{"formula": "Na3Ba3Sb2Bi", "sg": "P-62m", "xc": "BLYP", "calculated energy gap [eV]": 0.71}